Computed values

In2BNAs2 (space group Cm), on the lattice of In2BNP2; PBEsol; theoretical band gap 0.00 eV
TaW<sub>2</sub>Mo (space group Immm, #71); r²SCAN; theoretical band gap 0.00 eV
GeSi<sub>3</sub>O<sub>8</sub> (space group P2/m, #10); HSE06; theoretical band gap 6.10 eV
In<sub>2</sub>O<sub>3</sub> (space group P6<sub>3</sub>/mmc, #194); DD-PBE0; theoretical band gap 2.67 eV [experimental value: In2O3 (cubic, Ia-3): band gap 2.8 eV]